First-principles data

With r2SCAN with HSE06 band edges, we obtain for a N-for-O substitution (N_O) in rhombohedral Mg₃TeO₆ (R3) (crystallographic site 9b, atomic coordinates (0.04, 0.7, 0.77)) a (+/0) charge transition level above the VBM of 1.38 eV, a (+/0) charge transition level below the CBM of 3.66 eV, a (0/-) charge transition level above the VBM of 3.04 eV and a (0/-) charge transition level below the CBM of 1.99 eV.